DFT results

crystal & space group & system & functional & electron affinity (EA) [eV] \\
\hline
trigonal ordered CdS$_{0.5}$Te$_{0.5}$ & P3m1 & (11-20) surface, film 4.3 angstroms in thickness & GGA-PBE & 3.3 \\
orthorhombic ordered W$_{0.5}$Mo$_{0.5}$Se$_{2}$ & Pmmn & atomically thin sheet, N = 2 layers & r²SCAN+rVV10 & 4.0 \\